Within TASK, K2NiF4-type dicalcium germanate is found to have an electron band mass of 0.49 mₑ.

monoclinic Rb<sub>3</sub>TaCO<sub>8</sub> (No. 8) was studied in r2SCAN, where its E<sub>form</sub> equals -1.92 eV per atom.